Calculated properties

Crystal, Space group, System, Method, Result, observed
NiAgIn, No. 156, -, PBEsol, theoretical density 9.801 g/cm^3; mean NN distance 2.578 Å; lattice constant a 4.422 Å; c lattice constant 11.26 Å; mean distance d_avg of the 14 nearest atoms from the Ag site 2.995 Å, -
V₂SeTe₃, No. 156, -, PBE+D3(BJ), theoretical density 6.862 g/cm^3; mean NN distance 2.617 Å; lattice constant a 3.477 Å; c lattice constant 13.03 Å; mean distance d_avg of the 6 nearest atoms from the V site 2.635 Å, -
willemite-II Si3N4, I-43d, -1.5% biaxial strain in the (001) plane, PBEsol, theoretical density 3.512 g/cm^3; mean NN distance 1.738 Å; shortest Si–X distance (X in the first shell) 1.738 Å; longest Si–neighbour distance in the first coordination sphere 1.742 Å; ε_⊥ (normal to the (001) plane) 1.670 %, "unstrained Si3N4 (P63/m): density 3.2 g/cm³ (ceramic, hot-pressed, >95% Si3N4)"
BaFeSn₂O₆, No. 123, -, PBEsol, theoretical density 6.579 g/cm^3; mean NN distance 2.172 Å; lattice constant a 4.061 Å; c lattice constant 8.060 Å; mean distance d_avg of the 12 nearest atoms from the Fe site 2.809 Å, -
CdSiN2, R3m, -, PBEsol, theoretical density 5.766 g/cm^3; mean NN distance 1.833 Å; lattice constant a 3.133 Å; c lattice constant 17.13 Å; mean distance d_avg of the 4 nearest atoms from the Cd site 2.182 Å, -
Sc₂GeSiO₇, No. 8, -, PBEsol, "theoretical density 3.824 g/cm^3; mean NN distance 1.753 Å; lattice parameter b 8.612 Å; c lattice constant 4.823 Å; ∠(a, c) of the conventional cell 102.4 deg; mean distance d_avg of the 6 nearest atoms from the Sc site 2.120 Å", -
Ta₄WS₈, No. 164, -, PBE+D3(BJ), theoretical density 8.661 g/cm^3; mean NN distance 2.461 Å; lattice constant a 3.276 Å; c lattice constant 24.01 Å; mean distance d_avg of the 6 nearest atoms from the W site 2.474 Å, -
ScHfSi, No. 194, -, PBEsol, theoretical density 7.741 g/cm^3; mean NN distance 2.750 Å; lattice constant a 4.655 Å; c lattice constant 5.751 Å; mean distance d_avg of the 3 nearest atoms from the Sc site 2.688 Å, -